First-principles data

GaIn2Se3 (C2/m) by PBE+D3(BJ) => shortest In–neighbor distance in the first coordination shell 2.676 Å, largest In–ligand distance in the first coordination shell 2.740 Å
ordered InBr0.25Cl0.25I0.5 (Cm) by GGA-PBEsol => shortest In–neighbor distance in the first coordination shell 2.910 Å, largest In–ligand distance in the first coordination shell 3.755 Å
NbInBa4O8 (C2/m) by r²SCAN => shortest In–neighbor distance in the first coordination shell 2.071 Å, largest In–ligand distance in the first coordination shell 2.222 Å
Y3Sc2In3N8 (Cm) by r²SCAN => shortest In–neighbor distance in the first coordination shell 2.326 Å, largest In–ligand distance in the first coordination shell 2.407 Å
In3Cu7 (C2) by GGA-PBE => shortest In–neighbor distance in the first coordination shell 2.673 Å, largest In–ligand distance in the first coordination shell 2.982 Å
InGaNAs (Pm) by GGA-PBE => shortest In–neighbor distance in the first coordination shell 2.182 Å, largest In–ligand distance in the first coordination shell 2.486 Å
ordered In0.5Al0.5N (Cm) by r²SCAN => shortest In–neighbor distance in the first coordination shell 2.102 Å, largest In–ligand distance in the first coordination shell 2.188 Å
ordered In0.4Ga0.2Al0.4P (Cm) by GGA-PBEsol => shortest In–neighbor distance in the first coordination shell 2.514 Å, largest In–ligand distance in the first coordination shell 2.539 Å